First-principles data

| crystal | functional | remark | work of separation [J/m²] |
|---|---|---|---|
| Co₂Si (100)/hexagonal CdS (11-20) stack | r2SCAN+rVV10 | this method failed a lab check: work of separation | 2.17 |